First-principles data

Ga2PSb [P-4m2], +1.2% biaxial strain in the (001) plane
functional: DFT-PBE
lattice parameter a: 4.188 Å
lattice constant c: 5.820 Å
mass per unit volume: 4.753 g/cm3
average nearest-neighbor distance ⟨d_NN⟩: 2.509 Å
minimum distance from Sb to its nearest neighbors: 2.640 Å
longest Sb–neighbour distance in the first coordination sphere: 2.640 Å

potassium lanthanum titanium oxide KLaTi2O6 [Amm2]
functional: DFT-PBEsol
lattice parameter a: 7.801 Å
b lattice parameter: 5.495 Å
lattice constant c: 5.496 Å
mass per unit volume: 5.212 g/cm3
average nearest-neighbor distance ⟨d_NN⟩: 2.079 Å
minimum distance from O to its nearest neighbors: 1.900 Å